{"compound": "Fe(10-10)", "space_group": "#191", "system": "7.8 Å thick layer", "method": "DFT-r2SCAN", "electronic DOS in a window of about ±0.2 eV centered on the Fermi energy [states/eV per atom]": 0.829, "highest spin moment of any atom [Bohr magnetons]": 3.049}
{"compound": "WRuGe2", "space_group": "Fm-3m", "method": "DFT-PBEsol", "electronic DOS in a window of about ±0.2 eV centered on the Fermi energy [states/eV per atom]": 1.160, "mean Fermi velocity ⟨v_F⟩ [10⁵ m/s]": 3.480, "Voigt–Reuss–Hill shear modulus [GPa]": 47.08, "E_Hill [GPa]": 132.0, "elastic modulus C11 [GPa]": 332.7, "elastic modulus C12 [GPa]": 170.2}
{"compound": "Ti-Co-Ag compound Ti4Co5Ag", "space_group": "#123", "system": "(110) surface plane, 4.2 Å thick layer", "method": "r²SCAN+rVV10", "electronic DOS in a window of about ±0.2 eV centered on the Fermi energy [states/eV per atom]": 0.979}
{"compound": "Y3GeTe2", "space_group": "#164", "method": "DFT-PBEsol", "electronic DOS in a window of about ±0.2 eV centered on the Fermi energy [states/eV per atom]": 0.322, "Voigt–Reuss–Hill shear modulus [GPa]": 38.85, "E_Hill [GPa]": 97.45, "elastic modulus C11 [GPa]": 118.4, "elastic modulus C12 [GPa]": 33.67, "elastic modulus C13 [GPa]": 49.14}
{"compound": "Mn2PAs", "space_group": "#31", "method": "DFT (LDA)", "electronic DOS in a window of about ±0.2 eV centered on the Fermi energy [states/eV per atom]": 0.548, "DOS spin polarization near E_F [%]": -43.11, "highest spin moment of any atom [Bohr magnetons]": 1.739}
{"compound": "CaMgCu", "space_group": "P4/nmm", "system": "(100) surface, 8.5 Å film", "method": "DFT-HSE06", "electronic DOS in a window of about ±0.2 eV centered on the Fermi energy [states/eV per atom]": 0.433}
{"compound": "W-Al compound WAl", "system": "(001)-oriented film, t ≈ 11 Å, outermost Al atoms replaced with Si", "method": "DFT-r2SCAN", "remark": "doubtful", "electronic DOS in a window of about ±0.2 eV centered on the Fermi energy [states/eV per atom]": 0.502}
{"compound": "Fe5AlSi4", "space_group": "P4/mmm", "system": "(110) surface, 7.8 Å film", "method": "DFT-PBEsol", "electronic DOS in a window of about ±0.2 eV centered on the Fermi energy [states/eV per atom]": 0.958}
{"compound": "Hf-Ta-Ir compound Hf2TaIr", "space_group": "#123", "system": "(110) surface plane, 9.2 Å thick layer", "method": "HSEsol", "electronic DOS in a window of about ±0.2 eV centered on the Fermi energy [states/eV per atom]": 0.647}
{"compound": "Ba5Ca", "space_group": "P-62m", "method": "DFT-HSE06", "electronic DOS in a window of about ±0.2 eV centered on the Fermi energy [states/eV per atom]": 1.162}
{"compound": "zirconium silicide ZrSi2", "space_group": "#63", "system": "(100) surface plane, 5.5 Å thick layer", "method": "SCAN+rVV10", "electronic DOS in a window of about ±0.2 eV centered on the Fermi energy [states/eV per atom]": 0.750}
{"compound": "Y2PtGa2", "space_group": "C2/m", "system": "(010) surface, 8.5 Å film", "method": "DFT (LDA)", "remark": "doubtful: the cells may differ in a second way, such as a distortion that only some of them made, so their differences needn't come from the stated change", "electronic DOS in a window of about ±0.2 eV centered on the Fermi energy [states/eV per atom]": 0.651}
{"compound": "Ca6Pd5Ag", "space_group": "Cmmm", "system": "(010) surface, 22.3 Å film", "method": "DFT-r2SCAN", "remark": "doubtful", "electronic DOS in a window of about ±0.2 eV centered on the Fermi energy [states/eV per atom]": 0.278}
{"compound": "W-Cr compound WCr", "space_group": "#221", "system": "(110) surface plane, 4.2 Å thick layer", "method": "DFT (LDA)", "electronic DOS in a window of about ±0.2 eV centered on the Fermi energy [states/eV per atom]": 1.249}
{"compound": "Zr-In compound Zr2In", "space_group": "#12", "system": "(001) surface plane, 6.9 Å thick layer", "method": "r²SCAN+rVV10", "electronic DOS in a window of about ±0.2 eV centered on the Fermi energy [states/eV per atom]": 0.865}
{"compound": "V2GeO6", "space_group": "#12", "method": "vdW-DF2", "electronic DOS in a window of about ±0.2 eV centered on the Fermi energy [states/eV per atom]": 0.558, "DOS spin polarization near E_F [%]": 99.07, "highest spin moment of any atom [Bohr magnetons]": 0.968}